DFT results

formula; symmetry; method; volume [Å³/atom]
Pd6In2B; P4/mmm; r²SCAN; 15.3